Computed values

ZnIn2Al2O7 (R3m, rhombohedral) by DFT (r2SCAN) => elastic shear modulus 78 GPa, Young's modulus E 206 GPa
MgTiW3N6 (P6_322, hexagonal) by DFT (r2SCAN) => elastic shear modulus 202 GPa, Young's modulus E 490 GPa